r2SCAN meta-GGA predicts that a (10-10) slab of In5Bi (R32) (6.6 Å film) (remark: doubtful: the cells may differ in a second way, such as a distortion that only some of them made, so their differences needn't come from the stated change) has a workfunction of 4.00 eV.

r2SCAN meta-GGA predicts that the (110) surface of Mo3Cr4 (I4/mmm) (6.3 Å film) has a workfunction of 4.74 eV.

r2SCAN meta-GGA predicts that a (110) slab of Sc5As4S (I4/m) (12.0 Å film) has a workfunction of 3.90 eV.

DFT-LDA predicts that a (100) slab of Ta3Mo (Pmma) (9.2 Å film) has a workfunction of 4.92 eV.

DFT (PBEsol) gives a (100) slab of LiRuO3 (Pnma) (10.3 Å film) a workfunction of 5.08 eV.

r2SCAN meta-GGA gives a (010) slab of TiW3 (Immm) (6.6 Å film) a workfunction of 4.83 eV.

DFT (PBEsol) gives a (110) slab of Y3AuZn2 (P4/mmm) (7.5 Å film) a workfunction of 3.57 eV.

DFT (PBEsol) predicts that a (100)-cut slab of La2Pd2Sn (about 12 Å thick (on the ordered crystal's own axes)) has a workfunction of 2.71 eV.

N12 predicts that a (110) film of TaRh2Al (about 10 Å thick, with Sn for the outermost Al) has a workfunction of 4.12 eV.

r2SCAN meta-GGA predicts that a (10-11) film of Sr4In2Ga (about 14 Å thick (on the ordered crystal's own axes)) has a workfunction of 2.85 eV.

TM predicts that the (001) surface of KAu3Sn3 (Pmmn) (9.3 Å film) has a workfunction of 4.27 eV.

HSE12s predicts that a (001) slab of Ag3Sn4 (C2/m) (16.6 Å film) has a workfunction of 4.21 eV.

HSE03 predicts that a (110) slab of La4Ag3Cu (P4/mmm) (5.2 Å film) has a workfunction of 2.76 eV.

r2SCAN-L gives the (10-11) surface of Ta10Ge7 (P-31m) (8.4 Å film) a workfunction of 3.94 eV.

HSE06 hybrid DFT predicts that a (10-10) slab of SrPtZn (P-62m) (6.3 Å film) has a workfunction of 2.51 eV.

r2SCAN meta-GGA predicts that a (10-10) slab of Y3RhGa3Sn2 (P-62m) (18.6 Å film) has a workfunction of 3.50 eV.

v2-sregTM predicts that the (11-20) surface of TiV3C2P2 (P3m1) (7.6 Å film) has a workfunction of 4.46 eV.

r2SCAN meta-GGA predicts that the (0001) surface of Mn (P63/mmc) (9.9 Å film) has a workfunction of 5.20 eV. When Mn (I-43m) is measured, the work function is 3.83 eV (average of many determinations).

HISS predicts that a (11-20) slab of PdCo2NiGe2 (P3m1) (6.0 Å film) (remark: doubtful) has a workfunction of 4.70 eV.

DFT (PBEsol) gives a (110) slab of V5MnFe4 (P4/mmm) (8.0 Å film) a workfunction of 4.65 eV.

r2SCAN meta-GGA predicts that a (10-11) slab of Ca4Ga2Al (R-3m) (8.7 Å film) has a workfunction of 2.84 eV.

HSEsol gives the (100) surface of W2IrRh (I4/mmm) (5.8 Å film) a workfunction of 4.73 eV.

DFT-LDA predicts that a (10-10) slab of AgAl5 (P-3m1) (5.0 Å film) has a workfunction of 4.36 eV.

DFT (PBEsol) gives a (11-20) slab of Bi2AsS (R-3m) (8.0 Å film) (remark: doubtful) a workfunction of 4.15 eV.